DFT (PBEsol) run on La–Ti co-doped polar o-phase Hf₀.₅Zr₀.₅O₂ (Pca2_1) with La on 12.5% and Ti on 6.25% of cation sites, compensated by vacancies on 3.12% of O sites, fully relaxed, one Hf₁₃Zr₁₃La₄Ti₂O₆₂ special quasirandom structure (SQS), single-domain, x_1 along the long axis and x_3 along P, with P referenced to fluorite (remark: not checked against measurements) finished: piezoelectric coefficient d31 = 3.1 pm/V, piezoelectric coefficient d32 = -2.3 pm/V, piezoelectric coefficient d15 = 4.8 pm/V, piezoelectric coefficient d24 = 13.7 pm/V
hybrid DFT (HSE06) run on scandium-doped wurtzite Zn₀.₆₇Mg₀.₃₃O (12.5% of the cation sites) with 6.25% compensating cation vacancies, zero stress, one Zn₂₃Mg₁₆Sc₆O₄₈ special quasirandom structure (SQS), single-domain (remark: the same calculation in r2SCAN+rVV10 missed its lab check; uncertain, as one strain is very soft) finished: piezoelectric coefficient d31 = -14.4 pm/V, piezoelectric coefficient d15 = -6.1 pm/V